First-principles data

Formula, Space group, Theory, Result, experiment
hexagonal InS, #187, HSE06+D3(BJ), theoretical smallest direct gap 1.702 eV, "InS (β, orthorhombic): smallest direct gap = 2.58 eV"
rhombohedral PbAu5, #155, r²SCAN, lowest optical phonon at the zone centre (negative if imaginary) 11.73 cm⁻¹, -